Calculated properties

| formula | space group | method | electrons per atom (filled shells, Pd 4d) | band centre from the Fermi level (filled shells, Pd 4d) [eV] | electrons per atom (filled shells, P 3p) | band centre from the Fermi level (filled shells, P 3p) [eV] |
|---|---|---|---|---|---|---|
| monoclinic SrPd3P | Cm, monoclinic | DFT-r2SCAN | 9.4 | -3.05 | 3.8 | -4.39 |